{"compound": "Mg2AgAu", "space_group": "P4/mmm", "method": "r2SCAN meta-GGA", "N(EF) [per eV per atom]": 0.28}
{"compound": "Na2Cd3(P2O7)2", "space_group": "No. 2", "method": "r2SCAN meta-GGA", "C24 [GPa]": 5.2, "C25 [GPa]": -4.2, "C26 [GPa]": -1.2, "C34 [GPa]": 3.7, "C35 [GPa]": -4.6, "C36 [GPa]": 9.1}
{"compound": "AgTeSeO6", "space_group": "No. 163", "method": "r2SCAN meta-GGA", "4d orbital population per Ag atom (occupied states)": 9.8, "Ag 4d-band center vs. EF (occupied states) [eV]": -1.92, "5s orbital population per Te atom (occupied states)": 0.8, "Te 5s-band center vs. EF (occupied states) [eV]": -11.38, "5p orbital population per Te atom (occupied states)": 1.3, "Te 5p-band center vs. EF (occupied states) [eV]": -7.11}
{"compound": "ScFe5", "space_group": "No. 216", "method": "r2SCAN meta-GGA", "real dielectric function ε1(633 nm)": -8.2, "imaginary part of the dielectric function at 633 nm": 30}